Computed values

Mg2Ga [P-62m], (10-10) surface, 20.1 Å film | LDA | density of states within about 0.2 eV of the Fermi level: 0.334 states/eV per atom
cubic Ru2GeSi [#225] | WC | density of states within about 0.2 eV of the Fermi level: 0.178 states/eV per atom | mean Fermi velocity: 8.463 10⁵ m/s
orthorhombic Ti5In(010) surface [#38], 5.9 Å thick film | r2SCAN (remark: doubtful: the cells may differ in a second way, such as a distortion that only some of them made, so their differences needn't come from the stated change) | density of states within about 0.2 eV of the Fermi level: 1.427 states/eV per atom
cubic YbPtSb(110) surface [#216], 4.6 Å thick film | r2SCAN (remark: doubtful) | density of states within about 0.2 eV of the Fermi level: 4.272 states/eV per atom
rhombohedral Nb7Ir6(10-11) surface [#166], 13.4 Å thick film | PBEsol | density of states within about 0.2 eV of the Fermi level: 1.025 states/eV per atom
tetragonal Mg4AlSn(101) surface [#123], 7.7 Å thick film | PBEsol | density of states within about 0.2 eV of the Fermi level: 0.257 states/eV per atom
AgAl [P63/m], (0001) surface, 9.4 Å film | PBEsol | density of states within about 0.2 eV of the Fermi level: 0.286 states/eV per atom
1T-palladium diselenide(11-20) surface, 5.6 Å thick film | rMGGAC | density of states within about 0.2 eV of the Fermi level: 0.459 states/eV per atom
tetragonal Fe6Co2N(101) surface [#139], 12.3 Å thick film | PBEsol | density of states within about 0.2 eV of the Fermi level: 0.977 states/eV per atom | spin polarisation near the Fermi level: -42.57 % | largest spin moment on one atom: 2.363 μB
TiCu2, (10-10)-cut slab, roughly 7 Å in thickness, outermost Cu sites occupied by Co | MS1 | density of states within about 0.2 eV of the Fermi level: 1.038 states/eV per atom | spin polarisation near the Fermi level: -1.25 % | largest spin moment on one atom: 1.688 μB
tetragonal Pd5Ag(101) surface [#123], 10.7 Å thick film | LDA | density of states within about 0.2 eV of the Fermi level: 1.776 states/eV per atom
rhombohedral ScInO(10-11) surface [#166], 5.9 Å thick film | HSE06 | density of states within about 0.2 eV of the Fermi level: 0.173 states/eV per atom